Q: What does DFT-r2SCAN give for (H₃O)LiSO₄ [Pna2₁, No. 33]?
A: The formation energy is -1.45 eV/atom.

Q: What does DFT-r2SCAN give for Rb₃Ti₄F₁₆ [P4̄m2, No. 115]?
A: The formation energy is -3.58 eV/atom.